Ba₂MnO₄ (Pnma)
functional: r²SCAN+U
electron density of states mass: 5.9 m_e
effective density of conduction states at 300 K: 3.6e+20 per cm³
distance to the next conduction band of its spin: 0.00 eV
hole mass: 21 m_e
hole density of states mass: 15 m_e
effective density of valence states at 300 K: 1.5e+21 per cm³

AlTaV₂ (P4/mmm)
functional: DFT-r2SCAN
calculated band gap with spin-orbit coupling: 0.00 eV

AmN₃Ta (Pnma)
functional: DFT-r2SCAN
plasma frequency: 1.18 eV
rms Fermi velocity: 1.22 ×10⁵ m/s
resistivity times mean free path: 48.2 ×10⁻¹⁶ Ω m²
lowest plasma frequency: 0.99 eV
highest plasma frequency: 1.38 eV
resistivity times mean free path along best axis: 36.1 ×10⁻¹⁶ Ω m²

C₂CrGa₂Nb₃ (P3m1)
functional: DFT-r2SCAN
bulk modulus: 175 GPa

LaFe2Al5 (Immm)
functional: DFT-r2SCAN
net moment: 0.00 μB/atom

F₆Fr₂LiSc (Fm3̄m)
functional: DFT-r2SCAN
nearest neighbours (Sc–F): 2.05 Å
nearest neighbours (Li–F): 2.36 Å
nearest neighbours (Fr–F): 3.12 Å

LiSe₂Tl (I4̄2d)
functional: r²SCAN+rVV10
calculated least direct gap with spin-orbit coupling: 1.08 eV

B₂BaPt₆ (P6/mmm)
functional: DFT-r2SCAN
permittivity at 633 nm (ε1): 1.9
permittivity at 633 nm (ε2): 12